When Cu2CaSi (P63/mmc, hexagonal) is calculated with r2SCAN-L (remark: doubtful), the near-Fermi-level density of states (DOS, window half-width ≈ 0.4 eV) is 0.333 states/eV per atom.
We ran PBEsol on the CdSb2(0001) surface (P-3m1, trigonal) (21.9 Å film) and found that its workfunction is 4.9 eV.
We ran r2SCAN+rVV10 on CoCrV2 (P4/mmm, tetragonal) (remark: doubtful) and found that its volume is 12 A^3/atom.
When the YK2O6I(110) surface (Fm-3m, cubic) (11.6 Å film) is calculated with HSE06, the computed min. direct gap is 3.475 eV.
When a Mg-for-Ca substitution (MgCa) (7-fold site) in Ir3Ca5O12 (P-62m, hexagonal) (1 in 10) is calculated with r2SCAN, the near-Fermi-level density of states (DOS, window half-width ≈ 0.4 eV) is 0.500 states/eV per atom.
We ran PBEsol on Cr2Mn3RbS8 (C2/m, monoclinic) and found that its near-Fermi-level density of states (DOS, window half-width ≈ 0.4 eV) is 0.538 states/eV per atom, its spin polarisation near the Fermi level is -31.39 %, its maximum local spin moment is 2.731 μB and its E_mix (ref. RbCr5S8 and RbMn5S8, both C2/m) is 8.533 meV per atom.
We ran r2SCAN+D4 on potassium hexafluoroarsenate (KAsF6) (C2/m, monoclinic) and found that its computed band-gap energy is 6.6 eV.
When a neutral Al vacancy defect (VAl) in Al2YbSi2 (P-3m1, trigonal) (30-atom cell, from the pure elements) is calculated with HSE06 (remark: doubtful: it includes the strain energy of another functional's geometry), the defect formation enthalpy ΔHf is 2.8 eV.
We ran r2SCAN on the SnAuLa(110) surface (F-43m, cubic) (12.2 Å film) and found that its average nearest-neighbor distance ⟨dNN⟩ is 2.939 Å, its film thickness t from the outermost nuclear positions is 10.01 Å and its minimum interatomic distance is 2.862 Å.
We ran MACE-MPA-0 (machine-learned potential) on a Sb-for-Al substitution (SbAl) in chalcopyrite copper aluminum disulfide (1 in 8) and found that its energy of substitution is 3.3 eV.
We ran HSE06 on the Cd2MgSTe2(11-20) surface (P3m1, trigonal) (6.6 Å film) and found that its computed band-gap energy is 2.6 eV.
When the ordered Ba0.5Sr1.5Zn(110) surface (P4mm, tetragonal) (8.3 Å film) is calculated with PBEsol, the workfunction is 2.7 eV.
We ran LDA on a neutral N vacancy defect (VN) (next to 2 Hf, 1 Ti and 3 Zr) in TiZr2HfN4 (I-4m2, tetragonal) (32-atom cell, from the pure elements) (remark: doubtful: it includes the strain energy of another functional's geometry) and found that its defect formation enthalpy ΔHf is 4.5 eV.
We ran PET-OMAD-S (machine-learned potential) on a Bi-for-Hg substitution (BiHg) in Zn2HgCdTe4 (Cm, monoclinic) (1 in 4) and found that its energy of substitution is 0.8 eV.
When the (100) surface of Zr2Al3 (Fdd2) (4.8 Å film) is calculated with LDA, the near-Fermi-level density of states (DOS, window half-width ≈ 0.2 eV) is 0.963 states/eV per atom.
When TiCrAlC (P-6m2) is calculated with MACE-MPA-0 (machine-learned potential), the lowest zone-centre optic mode frequency (negative when imaginary) is 97.25 1/cm.
When a neutral Sb vacancy defect (VSb) (4-fold site) in Rh4ZrLa2Sb3 (P-4m2, tetragonal) (30-atom cell, from the pure elements) is calculated with r2SCAN-L (remark: doubtful: it includes the strain energy of another functional's geometry), the defect formation enthalpy ΔHf is 3.6 eV.
When the FeGeOS(010) surface (P212121, orthorhombic) (3.6 Å film) is calculated with LDA, the maximum local spin moment is 0.001 μB.
When the (001) surface of NbRuP (Pnma) (14.3 Å film) is calculated with LDA, the near-Fermi-level density of states (DOS, window half-width ≈ 0.2 eV) is 0.622 states/eV per atom.
When a Li-for-Ni substitution (LiNi) in Al3NiPtCo (P4/mmm, tetragonal) (1 in 8) is calculated with MS1, the near-Fermi-level density of states (DOS, window half-width ≈ 0.4 eV) is 0.392 states/eV per atom.
When MoV6 (C2/m, monoclinic) is calculated with r2SCAN+SOC, the near-Fermi-level density of states (DOS, window half-width ≈ 0.2 eV) is 1.419 states/eV per atom.
When the CuCo(10-11) surface (R-3m, rhombohedral) (8.5 Å film) is calculated with HSE06 (remark: doubtful: the cells may be in different spin or electronic states, so their differences needn't come from the stated change), the near-Fermi-level density of states (DOS, window half-width ≈ 0.2 eV) is 0.299 states/eV per atom and the spin polarisation near the Fermi level is -24.31 %.
We ran HSE06 on the AuBa2N2(010) surface (C2/c, monoclinic) (4.3 Å film) and found that its computed band-gap energy is 0.2 eV.
We ran WC on a slab cut parallel to the (100) plane of Al2AuPtLa (about 9 Å thick (on the ordered crystal's own axes), with Cd for the outermost Al) and found that its computed band-gap energy is 0.0 eV.